Simulation summary

α-cristobalite SiO2(101) with 4.9 single silanols per nm², O atom (in C4H10AlO4; bonded to 2 O) of the adsorbed product of the step O-AlMe(OiPr)* + O3 → O-Al(OiPr)(CH2-OOOH)* (earlier: AlMe2(OiPr) monomer binds at O-H and loses Me as CH4), coverage 0.61 per nm²
functional: r2SCAN on r2SCAN+rVV10 geometries
remark: the product may have lower forms
ground-state QTAIM charge of O: -0.03 e

O interstitial in low-density amorphous InGaZnO4 (5.24 g/cm³), at a site where it rests at charge 0 as a peroxide ion, with O bonded to Ga at 1.91 Å, Ga at 1.95 Å, and O bonded to In at 2.17 Å, Fermi level at the conduction band minimum, against ½O2
functional: HSE06 (relaxed in HSE06)
remark: a learned potential made the glass; not checked against measurements, and a related check on crystals missed; one site in one model; a lower form of another sort isn't counted
defect formation energy, q = -1: 0.51 eV